Computed values

Formula & Method & VBM of the film relative to the substrate [eV] & CBM of the film relative to the substrate [eV] \\
\hline
cubic SrF2(111)/tetragonal BaS3(100) heterointerface, lattice match 2 & r²SCAN+rVV10 with HSE06 band edges & -4.54 & 2.08 \\
P-3m1 MgCl2(0001) on I-42d CuBSe2(101), fit 2 & r²SCAN+rVV10 with HSE06 band edges & -3.80 & 0.855 \\
R-3m RbLuO2(10-14) on R-3m KLuS2(10-14), fit 3 & r²SCAN+rVV10 with HSE06 band edges & -1.14 & 0.751 \\
Fm-3m LiCl(100) on I-42m Cu2ZnGeS4(001) & r²SCAN+rVV10 with HSE06 band edges & -3.22 & 3.01 \\
hexagonal BaAl2O4(0001)/orthorhombic ScAlO3(110) heterointerface & r²SCAN+rVV10 with HSE06 band edges & -0.631 & -1.53 \\
hexagonal InN(11-20)/cubic AlAs(110) heterointerface & r²SCAN+rVV10 with HSE06 band edges & -0.902 & -2.20 \\
orthorhombic RuAs2(101)/orthorhombic OsAs2(101) heterointerface & r²SCAN+rVV10 with HSE06 band edges & -0.0315 & -0.287 \\
cubic SrTiO3(100)/cubic KZnF3(100) heterointerface & r²SCAN+rVV10 with HSE06 band edges & 2.28 & -0.763 \\